Computed values

With r2SCAN meta-GGA, we obtain for As2Au in C2/c, monoclinic a net magnetic moment μ of 0.00 μB/atom.

Calculations on a neutral vacant Pb site in Pb4SSe3 in P4/mmm, tetragonal with r2SCAN+rVV10 yield a change in total cell magnetization due to one vacancy of 0.00 μ_B.

Calculations on the (20-1) AuBaO2 surface in C2/m, monoclinic with r2SCAN meta-GGA (remark: may be polar) yield a surface energy of 0.70 J/m².

Calculations on Cu8Ga7O16Si in C2/m, monoclinic with r2SCANh yield a cell volume per atom of 10.7 A^3/atom.

Calculations on IrB2 in C2/m with a learned potential, on a structure that the potential relaxed and DFT didn't yield an equilibrium volume V_0 from ML force field relaxation only (no DFT relaxation) of 9.27 A^3/atom, an E_f (MLIP energy and geometry, not DFT-relaxed) of -0.063 eV atom⁻¹ and a machine-learned force field energy above the hull of competing phases (MLFF-optimised geometry, not optimised by DFT) of 78 meV atom⁻¹.

Calculations on the (103) Ge2Rh2Y surface in I4/mmm, tetragonal (slab: large) with RPBE yield a CO adsorption energy using the revised PBE functional of Hammer, Hansen and Nørskov of -1.257 eV.

With r2SCAN meta-GGA, we obtain for the (001) AlAsGa2Te3 surface in Cm, monoclinic a surface energy of 0.37 J/m².

With r2SCAN+rVV10, we obtain for IrTi in Pm-3m, cubic a calculated energy gap of 0.00 eV. Experiment gives IrTi (phase not stated) a band gap of 0 eV (a metal, no gap).

Calculations on the (110) Bi3O36ScTa12 surface in Cm, monoclinic with r2SCAN meta-GGA yield a surface energy of 1.11 J/m².

Calculations on GaGe3Pd4 in Pm, monoclinic with r2SCAN meta-GGA yield an E_f of -0.48 eV atom⁻¹.

With r2SCAN+rVV10, we obtain for Tb5Te4Tl in I4/m, tetragonal a cell volume per atom of 29.2 A^3/atom.

With a learned potential (on structures that it relaxed and DFT didn't), we obtain for BaO3Sr2 in P-3m1, trigonal (ion: Cu, by: interstitial, directions: 1) an E_m (Cu_i, lowest-barrier path, MLIP) of 0.42 eV.

With r2SCAN meta-GGA, we obtain for AsSSc2 in R-3m, rhombohedral an elongation ratio of the Wulff shape of 1, a flatness of the equilibrium crystal shape of 1.002, a largest {hkl} Wulff area fraction of 100 %, an average surface energy of the equilibrium crystal shape of 0.66 J/m², a formation energy E_f of 5 nm NPs of -1.754 eV atom⁻¹ and a Wulff shape sphericity Ψ of 0.81.

Calculations on the (112) CoFeP surface in Pnma, orthorhombic with r2SCAN meta-GGA yield a WF of 4.61 eV.

Calculations on SrZrO3 (strontium zirconium oxide) in Pnma, orthorhombic with r2SCAN+rVV10 yield an average surface energy of the equilibrium crystal shape of 1.499 J/m², a largest {hkl} Wulff area fraction of 39 %, a flatness of the equilibrium crystal shape of 1, an elongation ratio of the Wulff shape of 1.01, a Wulff shape sphericity Ψ of 0.94 and a formation energy E_f of 5 nm NPs of -3.490 eV atom⁻¹.

Calculations on the (40-1) F4Li2Zn surface in C2/m, monoclinic with r2SCAN meta-GGA yield a surface energy of 0.41 J/m².